Calculated properties

DFT-HSE06 predicts that RbRh(SO$_{4}$)$_{2}$ (space group C2/m) has a theoretical direct band gap of 3.45 eV and a theoretical band gap with SOC of 3.44 eV.
DFT-HSE06 gives Pd2VO6 (space group P42/mnm) a theoretical direct band gap of 1.42 eV.
DFT-HSE06 predicts that CsNpGe$_{2}$Br$_{8}$ (space group R$\bar{3}$) has a theoretical direct band gap of 3.12 eV.
DFT-HSE06 gives LiZnBO3 (space group P-1) a theoretical direct band gap of 5.55 eV and a theoretical band gap with SOC of 5.54 eV.